{"compound": "m-hafnium oxide", "system": "interstitial Ta (Ta(i)), net spin 0 μB at charge +3 and 1 μB at charge +2", "method": "DD-r2SCAN", "remark": "the spin is unsure; a lower electronic state was found; such barriers missed their lab check, and real ones can be far lower", "classical thermal barrier for electron capture from the 1D configuration-coordinate model, starting charge state +3 [eV]": 1.05, "Marcus-theory energy barrier to electron capture, initial charge +3 [eV]": 0.80}